Calculated properties

compound; system; method; remark; result
the gas-phase reaction BiH2(OiPr) → BiH + iPrOH; -; ωB97M-V//PBE0-D3(BJ); "not checked against measurements; spin-orbit coupling is treated only roughly"; "enthalpy change of the reaction at 298 K -1.7 kJ/mol; Gibbs free energy of reaction at 298 K and 1 bar -43 kJ/mol; Gibbs free energy of reaction at 500 K and 1 bar -72 kJ/mol; Gibbs free energy of reaction at 700 K and 1 bar -101 kJ/mol"
the gas-phase reaction Al(CH3CH(CH2)CH3)2Cl → Al(CH3CH(CH2)CH3)(CH3)Cl + CH3CHCH2; -; PBE0-D3(BJ); not checked against measurements; "molar reaction enthalpy at 298 K 89.9 kJ/mol; reaction entropy at 298 K and 1 bar 200 J/(mol K)"
metathesis reaction Ni(CH2CHCH2)2 + Zn(C2H5)2 → Ni(CH2CHCH2)(C2H5) + Zn(CH2CHCH2)(C2H5) in the gas phase; -; r²SCAN-D4//ωB97X-D3(BJ); not checked against measurements; ΔH of reaction at 298 K 94.2 kJ/mol
gas-phase reaction In(acac)3 + H2O → In(OH)(acac)2 + Hacac; acac: acetylacetonato; ωB97M-V//PBE0-D3(BJ); not checked against measurements; "enthalpy change of the reaction at 298 K 83.7 kJ/mol; Gibbs free energy of reaction at 298 K and 1 bar 64 kJ/mol; Gibbs free energy of reaction at 500 K and 1 bar 50 kJ/mol; Gibbs free energy of reaction at 700 K and 1 bar 35 kJ/mol"
the gas-phase reaction cymene → cyclo[C(C(CH3)2)CHCHC(CH3)CHCH] + H; cymene: p-cymene; ωB97M-V//PBE0-D3(BJ); not checked against measurements; molar reaction enthalpy at 298 K 361.4 kJ/mol
gas-phase reaction Co(MeCp)(chd) + H2 → CoH(chd) + MeCpH; chd: 1,3-cyclohexadiene; PBE0-D3(BJ); not checked against measurements; "enthalpy change of the reaction at 298 K 182.8 kJ/mol; reaction entropy at 298 K and 1 bar 96 J/(mol K)"
the gas-phase reaction N(CH3)3 → N(CH3)2 + CH3; -; CCSD(T)//PBE0-D3(BJ); -; molar reaction enthalpy at 298 K 327.0 kJ/mol
gas-phase reaction SeHEt → Se + C2H6; -; ωB97M(2)//PBE0-D3(BJ); not checked against measurements; enthalpy change of the reaction at 298 K 156.1 kJ/mol
the gas-phase ligand exchange SiH3N(CH3)2 + Al(CH3)2Cl → SiH2ClN(CH3)2 + AlH(CH3)2; -; r²SCAN-D4//ωB97X-D3(BJ); not checked against measurements; ΔH of reaction at 298 K 60.8 kJ/mol
gas-phase reaction IrHF5 → IrF4 + HF; -; r²SCAN-D4//PBE0-D3(BJ); not checked against measurements; enthalpy change of the reaction at 298 K -123.2 kJ/mol
NbBr5 + SiH2 → Nb(SiH2Br)Br4 (insertion, gas phase); -; ωB97M-V//ωB97X-D3(BJ); "this method missed its lab check on transition metals' reaction enthalpies; the bond is only partly broken in the product"; "ΔH of reaction at 298 K -237.9 kJ/mol; free enthalpy of reaction Δ_rG at 100 °C and 1 bar -178.2 kJ/mol; free enthalpy of reaction Δ_rG at 200 °C and 1 bar -161.8 kJ/mol; free enthalpy of reaction Δ_rG at 300 °C and 1 bar -145.5 kJ/mol; free enthalpy of reaction Δ_rG at 400 °C and 1 bar -129.3 kJ/mol"
gas-phase reaction SiH3OCH3 → SiH2OCH3 + H; -; ωB97M-V//PBE0-D3(BJ); not checked against measurements; molar reaction enthalpy at 298 K 388.9 kJ/mol
gas-phase reaction Zr(N(CH3)2)4 → Zr(CH3NCH2)(N(CH3)2)2 + HN(CH3)2; -; optB88-vdW//PBE0-D3(BJ); not checked against measurements; molar reaction enthalpy at 298 K 233.5 kJ/mol
gas-phase reaction Ti(NMe2)4 + H2O → Ti(NMe2)3(OH) + HNMe2; -; CCSD(T)//PBE0-D3(BJ); not checked against measurements; enthalpy change of the reaction at 298 K -43.9 kJ/mol
gas-phase reaction ZrEt4 + H2S → ZrEt3(SH) + C2H6; -; CCSD(T)//PBE0-D3(BJ); not checked against measurements; enthalpy change of the reaction at 298 K -158.0 kJ/mol
gas-phase reaction Hf(NMe2)3(NEtMe) → HfH(NMe2)3 + MeN=CHMe; -; CCSD(T)//PBE0-D3(BJ); not checked against measurements; enthalpy change of the reaction at 298 K 175.7 kJ/mol
the gas-phase reaction HCl + Si(NH2)(OSiH3)3 → NH3 + SiCl(OSiH3)3; "second reactant: a molecular model of an amino group on oxide; surface modeled: silicon oxynitride"; ωB97M-V//ωB97X-D3(BJ); not checked against measurements; "ΔH of reaction at 298 K -28.9 kJ/mol; free enthalpy of reaction Δ_rG at 100 °C and 1 bar -32.1 kJ/mol; free enthalpy of reaction Δ_rG at 200 °C and 1 bar -32.3 kJ/mol; free enthalpy of reaction Δ_rG at 300 °C and 1 bar -32.1 kJ/mol; free enthalpy of reaction Δ_rG at 400 °C and 1 bar -31.7 kJ/mol"
the gas-phase ligand exchange TiBr4 + Si2H6 → TiHBr3 + SiH3SiH2Br; -; CCSD(T)//ωB97X-D3(BJ); not checked against measurements; ΔH of reaction at 298 K 95.9 kJ/mol
MoCl4 + SiH2 → Mo(SiH2Cl)Cl3 (insertion, gas phase); -; ωB97M-V//ωB97X-D3(BJ); this method missed its lab check on transition metals' reaction enthalpies; "ΔH of reaction at 298 K -238.5 kJ/mol; free enthalpy of reaction Δ_rG at 100 °C and 1 bar -185.2 kJ/mol; free enthalpy of reaction Δ_rG at 200 °C and 1 bar -170.2 kJ/mol; free enthalpy of reaction Δ_rG at 300 °C and 1 bar -155.2 kJ/mol; free enthalpy of reaction Δ_rG at 400 °C and 1 bar -140.2 kJ/mol"
the gas-phase reaction SiCl3(NiPr2) → SiHCl3 + iPrN=CMe2; -; r²SCAN-D4//PBE0-D3(BJ); not checked against measurements; enthalpy change of the reaction at 298 K 133.0 kJ/mol
the gas-phase reaction PH2(SiH3) → PH + SiH4; -; ωB97M-V//PBE0-D3(BJ); not checked against measurements; "enthalpy change of the reaction at 298 K 242.4 kJ/mol; Gibbs free energy of reaction at 298 K and 1 bar 206 kJ/mol; Gibbs free energy of reaction at 500 K and 1 bar 182 kJ/mol; Gibbs free energy of reaction at 700 K and 1 bar 158 kJ/mol"
homogeneous gas reaction VOCl3 + BH3 → VH(BH2O)Cl3 (addition route); -; PW6B95-D3(BJ)//ωB97X-D3(BJ); not checked against measurements; ΔH of reaction at 298 K -35.8 kJ/mol
gas-phase reaction SiH(NMe2)3 + H2O → Si(NMe2)3(OH) + H2; -; r²SCAN-D4//PBE0-D3(BJ); -; enthalpy change of the reaction at 298 K -108.7 kJ/mol
gas-phase protolysis Rh(CH2CHCHCH2)Cp + HCOOH → Rh(CH2CHCHCH2)(HCOO) + CpH; -; ωB97M-V//ωB97X-D3(BJ); this method missed its lab check on transition metals' reaction enthalpies; "ΔH of reaction at 298 K 96.3 kJ/mol; free enthalpy of reaction Δ_rG at 100 °C and 1 bar 92.6 kJ/mol; free enthalpy of reaction Δ_rG at 200 °C and 1 bar 91.7 kJ/mol; free enthalpy of reaction Δ_rG at 300 °C and 1 bar 90.9 kJ/mol; free enthalpy of reaction Δ_rG at 400 °C and 1 bar 90.0 kJ/mol"